At the r²SCAN level, Y2Rh4Ge3 (Cmce, No. 64) shows a V/N of 16.9 Å^3/atom.
At the r2SCAN+rVV10 level, CsZnPS4 (P21/m) shows a V/N of 26.7 Å^3/atom.
According to r2SCAN+rVV10, In3OCl7 (P3m1) has a V/N of 23.8 Å^3/atom.
At the r²SCAN level, LiAl(SeO4)2 (C2/m, No. 12) shows a V/N of 11.6 Å^3/atom.
At the r2SCAN+rVV10 level, Ba2AlPuS5 (Cmc21) shows a V/N of 26.4 Å^3/atom.
According to r2SCAN+U, Li4CoO4 (P-1, No. 2) has a V/N of 9.8 Å^3/atom.
According to r2SCAN+rVV10, K6OI2Cl2 (C2/m, No. 12) has a V/N of 35.9 Å^3/atom.
According to r²SCAN, GdRhIn2 (Cmcm, No. 63) has a V/N of 21.9 Å^3/atom.
At the r²SCAN level, NdCuIn (P-62m, No. 189) shows a V/N of 22.4 Å^3/atom.
According to r²SCAN, HfH2Se (R3m, No. 160) has a V/N of 12.0 Å^3/atom.
According to r2SCAN+U, MnPuF6 (Fm-3m) has a V/N of 19.0 Å^3/atom.
According to r²SCAN, YMg2In3 (Cmmm) has a V/N of 23.6 Å^3/atom.
According to r²SCAN, RhPdZnGa (F-43m, No. 216) has a V/N of 13.7 Å^3/atom.
At the r²SCAN level, Ba5Ga6H2 (P-3c1, No. 165) shows a V/N of 29.2 Å^3/atom.
According to r²SCAN, half-Heusler TiNiGe has a V/N of 14.8 Å^3/atom.
At the r²SCAN level, Hf2Fe3Co (R-3m, No. 166) shows a V/N of 14.3 Å^3/atom.